Simulation summary

Within r2SCAN ΔSCF on r2SCAN+rVV10 geometries, a surface Rh atom (bonded to H and 9 Rh, and to Si of the adsorbate; 0.1 Å above the adsorbate-free surface's top heavy atom) beside reacted SiH2I2 (split into SiH (on Rh), H (on Rh) and 2 × I (on Rh)) on clean Rh(111) surface (adsorption density 1.01 nm⁻²) (remark: its lab check passed, but had no case like this; other products may be lower) is found to have a Rh 3d5/2 core-electron binding energy (CEBE) from EF on a scale anchored to one measured line of 307.07 eV, a ΔBE(Rh 3d5/2) vs. the substrate peak of -0.15 eV, a ΔBE_initial(Rh 3d5/2) vs. substrate peak of -0.40 eV and a final-state contribution to the Rh 3d5/2 core-level shift relative to the substrate peak of 0.25 eV.